Computed values

Calculations on Ba5HTe2F7 (P1) with HSE06 yield a calculated band gap of 2.1 eV.
With HSE06, we obtain for LiKS (P2_13) a calculated band gap of 3.8 eV.
Calculations on CoVTaB5 (Amm2) with r2SCAN yield a volume of 8 Å³/atom.
With r2SCAN+rVV10, we obtain for RbMn2Zn2As3 (R-3m) a volume of 22 Å³/atom.